Calculations on initially bare CoSi2(111), ending in a Si-Co-Si trilayer, after adsorbing 8.2 I per nm² (1.10 nm² cell) with r2SCAN+rVV10 yield a mean Bader charge before modification of surface Si bonded to 1 I of the added atoms of 0.41 e, an avg. Bader partial charge, surface Si carrying 1 added I, after modification of 0.77 e, a pre-modification average Si–Co back-bond distance (bonds that remain unbroken) at surface Si sites that bind 1 added I of 2.264 angstrom and a mean d(Si–Co) of intact back bonds, post-modification, surface Si with 1 added I of 2.209 angstrom.
Calculations on the reaction Ir(EtCp)(cod)* + O* → Ir(cyclo[CH2CH2CHCHCH2CHCHCH])(EtCp)* + OH* on Ir(100) (cod: 1,5-cyclooctadiene) with r2SCAN+rVV10//rev-vdW-DF2 (remark: this method puts whole depositions too far uphill; an adsorbate's ring lies on the surface, and has nearly left its metal) yield a Δ_rE for separately adsorbed species of -3.54 eV.
Calculations on atomic I adsorbed on Si-terminated C54-TiSi2(111) precovered with 3.7 N(CH3)2 per nm² (1.36 nm² of surface per periodic cell) with RPBE//rev-vdW-DF2 (remark: the same calculation in rev-vdW-DF2 missed its lab check on clean surfaces) yield an energy of adsorption (negative = exothermic) of -1.42 eV and an adsorption energy difference from the bare surface (positive if weaker) of 0.55 eV.
Calculations on the reaction Al(CH3)F* → Al(CH3)* + F* on Al-terminated NiAl(100) with r2SCAN+rVV10//rev-vdW-DF2 (remark: this method puts whole depositions too far uphill) yield a Δ_rE for separately adsorbed species of -0.36 eV.